DFT results

[LAK] alpha-zirconium nitride bromide, -1.6% biaxial strain in the (001) plane: computed direct gap Eg,dir = 2.557 eV
[PBE] Cs2ClBr [P4mm], -1% biaxial strain in the (001) plane: lattice parameter along the a axis = 4.250 Å, c = 25.90 Å, density ρ = 4.058 g/cm3, mean NN distance = 3.685 Å, minimum distance from Br to its nearest neighbors = 3.739 Å, longest Br–neighbour distance in the first coordination sphere = 3.743 Å